Calculations on Sr₃PCl₃ in #221 with HSE03 yield a theoretical lowest direct bandgap of 2.134 eV.